{"formula": "ordered Hf0.5Ti0.5N", "sg": "R-3m, no. 166", "xc": "linear response in r²SCAN", "electron-phonon coupling constant λ (r2SCAN)": 0.79}